Calculations on GaSe-type InTe in a parallel bilayer, interlayer slip from the AbbA BccB to the AbbA CaaC stacking (sites labeled bottom to top, uppercase for anions and lowercase for cations) with DFT-LDA (remark: not checked against measurements) yield an E$_{DW}$ (shear wall, FK model) of 0.743 eV/nm, a Frenkel-Kontorova tensile soliton energy of 1.231 eV/nm and a width of a tensile domain wall in the Frenkel–Kontorova model of 4.95 nm.